First-principles data

According to r²SCAN, an In atom (bonded to 5 O; to 6 O without the defect; 2.32 Å from the defect) at an O vacancy holding one H (charge +1; as H on metal; the missing O was bonded to 3 In; nearest metals In at 1.9 Å, In at 2.2 Å, In at 2.3 Å, Ga at 2.9 Å and Ga at 3.5 Å) in amorphous InGaZnO4 (cooled at 3 K/ps) (remark: such values missed their lab check, which had only other elements; a learned potential made the glass) has an indium-115 quadrupolar coupling C_Q of 195 MHz and an asymmetry parameter of the nuclear quadrupole interaction of 0.34.
According to LAK on r²SCAN geometries, an In atom (bonded to 5 O; 3.83 Å from the defect) at an O vacancy (charge +2; the missing O was bonded to 3 In and 1 Zn; nearest metals In at 2.4 Å, In at 2.5 Å, In at 2.6 Å, Zn at 2.8 Å and In at 3.5 Å) in amorphous phase of In-Ga-Zn-O with 3:1:2 cation stoichiometry (remark: such values missed their lab check, which had only other elements; a learned potential made the glass) has an indium-115 quadrupolar coupling C_Q of -354 MHz.
At the HSE06 on r²SCAN geometries level, an In atom (bonded to 5 O; 2.90 Å from the defect) at interstitial H (charge +1; as a hydroxyl; nearest metals Ga at 2.5 Å, Ga at 2.6 Å, In at 2.7 Å, In at 2.8 Å and In at 2.9 Å) in a-In-Ga-O (cation ratio In:Ga = 2:1) (remark: such values missed their lab check, which had only other elements; a learned potential made the glass) shows an indium-115 quadrupolar coupling C_Q of 281 MHz.
At the r²SCAN with semicore states level, an In atom (bonded to 5 O at 2.09 to 2.18 Å) in a-In-Zn-O (cation ratio In:Zn = 1:2) (defect-free, quenched sample 1) (remark: such values missed their lab check, which had only other elements; a learned potential made the glass) shows an indium-115 quadrupolar coupling C_Q of 225 MHz.
According to r²SCAN with semicore states, an In atom (bonded to 6 O at 2.09 to 2.39 Å) in amorphous In-Ga-Zn oxide (In:Ga:Zn = 2:2:1) (defect-free, quenched sample 6) (remark: such values missed their lab check, which had only other elements; a learned potential made the glass) has an indium-115 quadrupolar coupling C_Q of 244 MHz.
At the HSE06 on r²SCAN geometries level, an In atom (bonded to 5 O at 2.06 to 2.22 Å) in amorphous phase of In-Ga-Zn-O with 1:3:2 cation stoichiometry (defect-free, quenched sample 7) (remark: such values missed their lab check, which had only other elements; a learned potential made the glass) shows an indium-115 quadrupolar coupling C_Q of -99 MHz.
At the r²SCAN level, an In atom (bonded to 4 O; to 5 O without the defect; 3.63 Å from the defect) at interstitial H (charge +1; as a hydroxyl; nearest metals Ga at 2.4 Å, In at 2.7 Å, Ga at 3.0 Å, Ga at 3.0 Å and In at 3.1 Å) in a-In-Ga-O (cation ratio In:Ga = 1:1) (remark: such values missed their lab check, which had only other elements; a learned potential made the glass; the sign means little, as η is near 1) shows an indium-115 quadrupolar coupling C_Q of -275 MHz and an asymmetry parameter of the nuclear quadrupole interaction of 0.90.
According to LAK on r²SCAN geometries, an In atom (neighbours O at 2.04, 2.18, 2.24 and 2.30 Å; H at 1.81 Å; nearest metal In at 3.31 Å; 1.81 Å from the defect) at an O vacancy holding one H (charge +1; as H on metal; the missing O was bonded to 3 In; nearest metals In at 1.8 Å, In at 2.1 Å, In at 3.5 Å, In at 3.6 Å and In at 3.6 Å) in amorphous In-Zn oxide (In:Zn = 2:1) (remark: such values missed their lab check, which had only other elements; a learned potential made the glass; includes a lasting rearrangement of the glass) has an indium-115 quadrupolar coupling C_Q of -286 MHz and an asymmetry parameter of the nuclear quadrupole interaction of 0.21.
According to r²SCAN, an In atom (bonded to 5 O; to 6 O without the defect; 2.45 Å from the defect) at an O vacancy (charge 0; the missing O was bonded to 3 In and 1 Ga; nearest metals Ga at 1.5 Å, In at 1.8 Å, In at 2.4 Å, In at 3.3 Å and Ga at 3.3 Å) in a-In-Ga-O (cation ratio In:Ga = 3:1) (remark: such values missed their lab check, which had only other elements; a learned potential made the glass) has an indium-115 quadrupolar coupling C_Q of 137 MHz and an asymmetry parameter of the nuclear quadrupole interaction of 0.28.
According to r²SCAN, an In atom (bonded to 5 O; to 6 O without the defect; 2.74 Å from the defect) at an O vacancy holding two H (charge 0; as two H on metals; the missing O was bonded to 4 In and 1 Zn; nearest metals Zn at 1.7 Å, In at 2.4 Å, In at 2.6 Å, In at 2.7 Å and In at 2.7 Å) in amorphous In-Zn oxide (In:Zn = 5:1) (remark: such values missed their lab check, which had only other elements; a learned potential made the glass) has an indium-115 quadrupolar coupling C_Q of 242 MHz and an asymmetry parameter of the nuclear quadrupole interaction of 0.80.
According to r²SCAN, an In atom (bonded to 5 O; 2.76 Å from the defect) at interstitial H (charge -1; as H on metal; nearest metals In at 1.8 Å, In at 1.9 Å, In at 2.8 Å, In at 2.9 Å and In at 3.5 Å) in amorphous In$_{2}$O$_{3}$ (remark: such values missed their lab check, which had only other elements; a learned potential made the glass; usually not the lowest form at this charge) has an indium-115 quadrupolar coupling C_Q of -282 MHz and an asymmetry parameter of the nuclear quadrupole interaction of 0.52.
According to LAK on r²SCAN geometries, an In atom (bonded to 6 O at 2.06 to 2.43 Å) (the lower in coupling of 2 such) in amorphous phase of In-Ga-Zn-O with 4:1:1 cation stoichiometry (defect-free, quenched sample 3) (remark: such values missed their lab check, which had only other elements; a learned potential made the glass) has an indium-115 quadrupolar coupling C_Q of -253 MHz.